Simulation summary

Within strained cells' stresses (r2SCAN+rVV10), Bi2MgTe4 [R-3m] is found to have a longitudinal modulus used as AMSET input of 57 GPa.
Within strained cells' stresses (r2SCAN+rVV10), rhombohedral SiAsTe3 [R-3] (temperature: 600, bands: hse06, carriers: holes, doping: 19) is found to have a longitudinal modulus used as AMSET input of 50 GPa.
tetragonal Ag2ScInTe4 [I-42m] (temperature: 300, bands: hse06, carriers: holes, doping: 19) was studied in strained cells' stresses (r2SCAN+rVV10), where its longitudinal modulus used as AMSET input equals 56 GPa.
Tl2CuCdScTe4 [C2/m] was studied in strained cells' stresses (r2SCAN), where its longitudinal modulus used as AMSET input equals 51 GPa.